Simulation summary

Formula & Space group & System & Functional & Remark & Result \\
\hline
α-quartz SiO2 & - & oxygen-site vacancy next to phosphorus replacing silicon (V_O–P_Si), net spin 0 μB at charge +1 and 1 μB at charge 0, in a metastable form at charge 0 & DFT-r2SCAN & one vibration describes it poorly; such values missed their lab check & Huang Rhys factor (charge +1, from the geometry of charge 0) 82; effective phonon energy (charge +1, along the +1/0 configuration coordinate) 22 meV; effective phonon energy (charge 0, along the +1/0 configuration coordinate) 23 meV; emission width at 0 K (hole capture at charge 0) 0.62 eV \\
zinc-blende GeSi & F-43m & interstitial W, ordered model, neutral, 1e20 defects/cm³, 300 K, relaxation-time approximation & PBEsol (partly with r²SCAN force constants) + T-matrix and Boltzmann transport & the same calculation in r2SCAN missed its lab check; from a small supercell, whose images affect the defect strongly; the real, disordered material conducts heat much less well; the force constants are rough & phonon frequency (below which 50% of the heat is carried) 1.0 THz; phonon mean free path (below which 50% of the heat is carried) 910 nm \\
B2 RhAl & Pm-3m, no. 221 & averaged over orientations, single crystal with fully diffuse surfaces & r²SCAN + a Boltzmann size-effect model & not checked against measurements; its bulk resistivity comes from a calculation that missed its lab check & square-wire resistivity at 295 K (5 nm wide) 39.1 μΩ cm; square-wire resistivity at 295 K (10 nm wide) 22.4 μΩ cm; square-wire resistivity at 295 K (20 nm wide) 13.7 μΩ cm; square-wire resistivity at 295 K (50 nm wide) 8.14 μΩ cm \\
orthorhombic ZrSi & Cmcm, no. 63 & Zr lattice sites left vacant at random, 6.2 per 100 lattice sites, or 12% of the Zr sites & DFT-PBEsol & - & density of states at the Fermi level 0.44 states/(eV atom) \\
appearance of Br⁺ from gaseous CCl2Br under electron impact (co-products: CCl2 + 2 e⁻) & - & - & r²SCAN-D4//ωB97X-D3(BJ) & not checked against measurements & thermochemical threshold energy at 0 K 14.26 eV \\
clean (110) facet of W & - & reaction Ru(tmm)(CO)3 → Ru(tmm)(CO)2* + CO* (Ru(tmm)(CO)3 = tricarbonyl(trimethylenemethane)ruthenium) at a full inhibitor layer of acetic acid (bound by AcOH → C2H3O2* + ½ H2; 7.4 per nm²), 1.48 nm² cell, gas at 10 Pa & transition-state theory on r²SCAN+rVV10 & not checked against measurements; from a constrained structure, not a true saddle; with estimated vibrations & log10 of the prefactor of the reaction from the adsorbed state in s⁻¹ (250 °C) 10.4; log10 of the rate constant of the reaction from the adsorbed state in s⁻¹ (250 °C) -54.7 \\
Mg-doped monoclinic HfO2 (P21/c) with Mg on 3.12% of cation sites and charge-compensating vacancies on 1.56% of O sites & - & clamped to the polar phase's (001) plane at -2% biaxial strain, in its own lowest orientation, one quasi-random Hf31MgO63 cell & DFT-r2SCAN & not checked against measurements & energy relative to the polar Pca21 film -49.5 meV per formula unit \\
Sc-doped layered hexagonal GaN (50% of cation sites, layers held flat) & - & clamped to the wurtzite phase's (0001) plane at -1% biaxial strain, one quasi-random Ga24Sc24N48 cell & r²SCAN+rVV10 & not checked against measurements & energy relative to the wurtzite film 228.1 meV per formula unit \\
gaseous MoO(OH)2 & - & name: dihydroxooxomolybdenum & ωB97M-V//ωB97X-D3(BJ) & not checked against measurements; a ground state's spin is unsure & vertical ionization energy 8.65 eV; adiabatic ionization energy 8.00 eV; vertical electron affinity 1.01 eV; adiabatic electron affinity 1.28 eV \\
Ti at the Σ5 (310)[001] symmetric tilt grain boundary in fcc Rh & - & one solute atom per 0.91 nm² & RPBE & the same calculation in r2SCAN missed its lab check & segregation energy from a substitutional site in bulk Rh (negative if bound) (most stable site) -0.16 eV \\
amorphous mixed oxide of indium, gallium and zinc in the atomic proportions 2:1:1 & - & O atom (bonded to 1 In, 1 Ga and 1 Zn; 3.07 Å from the defect) at an O vacancy (charge +2; the missing O was bonded to 2 In, 1 Ga and 1 Zn; nearest metals In at 2.1 Å, Zn at 2.4 Å, Ga at 2.4 Å, In at 2.7 Å and In at 3.5 Å) & HSE06 on r²SCAN geometries & such values missed their lab check; a learned potential made the glass; the structure isn't a minimum in HSE06 & quadrupole coupling C_Q of ¹⁷O 5.41 MHz \\
gas-phase dissociative ionization e⁻ + TiCl2(NEt2) → TiCl2 + NEt2⁺ (rearranged) + 2 e⁻ & - & - & B2GP-PLYP-D3(BJ)//ωB97X-D3(BJ) & not checked against measurements & thermochemical threshold energy at 0 K 8.58 eV \\
TiNF2 adsorbed on N/Ti-terminated TiN(100) & - & - & rev-vdW-DF2 & - & shortest bond from adsorbate Ti to surface N 1.96 Å; shortest bond from adsorbate Ti to surface Ti 2.74 Å; shortest bond from adsorbate F to surface Ti 2.19 Å; shortest bond from adsorbate N to surface Ti 1.89 Å; Ti-F bond length within the adsorbate 1.95 Å; Ti-N bond length within the adsorbate 1.72 Å \\
amorphous Si3N4 with 4.3 NH2 and 4.3 NH per nm² & - & surface Si atom (bonded to 4 N, and to F of the adsorbate; 1.8 Å below the adsorbate-free surface's top heavy atom) beside reacted XeF2 (split into Xe (with no bond to the surface) and 2 × F (on Si)), coverage 0.86 per nm² & r²SCAN+rVV10 & one small patch, and a learned potential made the glass; the surface is metastable, as it has a lower form; other products may be lower & shortest bond length Si-N 1.76 Å; longest bond length Si-N 1.95 Å; bond length Si-F (to the adsorbate) 1.65 Å \\
tetragonal ZrO2 (P42/nmc) & - & clamped to the polar phase's (011) plane at +1% biaxial strain, in its own lowest orientation & r²SCAN+rVV10 & - & mean Bader charge of Zr 2.69 e; mean Bader charge of O -1.35 e \\
gas-phase reaction Ru(C2H5)Cp(CO)2 + C6H5OH → Ru(OC6H5)(C2H5)(CO)2 + CpH & - & second reactant: a molecular model of a phenolic hydroxyl; surface modeled: an oxidised carbon mask, or a resist & PBE0-D3(BJ)//ωB97X-D3(BJ) & not checked against measurements; the saddle lies below the separated products; part of the path wasn't followed, so the barrier may be higher & activation enthalpy at 298 K (from separated reactants, singlet path) 101.3 kJ/mol \\
hydroxylated α-Al2O3(0001), with 15.3 bridging OH per nm² & - & surface O atom (bonded to 2 Al, and to Al of the adsorbate; accepting an H bond from O; level with the adsorbate-free surface's top heavy atom; one of 2 alike) beside the adsorbed product of the step O-H* + O-AlMe(OiPr)* → (O)2Al(OiPr)* + CH4 (earlier: AlMe2(OiPr) monomer binds at O-H and loses Me as CH4), coverage 0.73 per nm² & r²SCAN on r²SCAN+rVV10 geometries & the product may have lower forms & Bader charge of O (ground state) -1.65 e; Bader charge of O (with the core hole, counting its charge) -0.93 e; range of the initial-state O 1s shifts over the like atoms (highest less lowest) 0.06 eV \\
the gas-phase dissociative ionization e⁻ + CH3Br → CH2Br + H⁺ + 2 e⁻ & - & - & r²SCAN-D4//ωB97X-D3(BJ) & - & thermochemical threshold energy at 0 K 17.65 eV \\
GaEt3 adsorbed on bare NiAl(110) & - & coverage 1.08 per nm², reacted: split into GaC4H10 (on Al and Ni) and C2H5 (on Al and Ni), 1 Ga-C bond opened & rev-vdW-DF2 & the same calculation in r2SCAN+rVV10 missed its lab check; other products may be lower & reactive adsorption energy from the gas (negative if exothermic) -1.38 eV \\
SiHF3 on a C54 TiSi2(131) surface terminated by both Si and Ti atoms (indexed with a < b < c) & - & - & rev-vdW-DF2 & this method missed its lab check; some starts fell apart, so it may be short-lived & adsorption energy (negative if bound) -1.27 eV; formation energy (against HF(g), SiH4(g) and H2(g)) -5.18 eV \\
reaction of Si(OH)3(OAs(OH)2) with H2O in water to yield As(OH)3 and Si(OH)4 & - & undissociated molecules at 1 mol/L in pure water, no explicit solvent & LC-ωPBE-D3(BJ)/SMD//B3LYP-D4 & checked against only a few measurements & Gibbs energy of reaction at 25 °C -6.8 kJ/mol \\
wurtzite AlN & P63mc & C on Al's site, in its lowest form at each charge & DFT-HSE06 & not checked against measurements & relaxation volume (charge 0) -6.4 Å³; slope of the formation energy with tensile biaxial strain in the (001) plane (charge 0) 63 meV/%; slope of the formation energy with tensile strain under uniaxial stress along [100] (charge 0, minimum over orientations) -22 meV/%; slope of the formation energy with tensile strain under uniaxial stress along [100] (charge 0, maximum over orientations) 111 meV/% \\
InMe3 adsorbed on fluorinated bixbyite Y2O3(111), with 3.1 bridging F per nm² & - & coverage 0.52 per nm², intact & rev-vdW-DF2//r²SCAN+rVV10 & not checked against measurements & adsorption energy (negative if bound) -1.41 eV \\
gas-phase dissociative ionization e⁻ + SiF(OEt) → SiF⁺ + OEt + 2 e⁻ & - & - & r²SCAN-D4//ωB97X-D3(BJ) & not checked against measurements; a structure keeps a stray imaginary mode & thermochemical threshold energy at 0 K 12.28 eV \\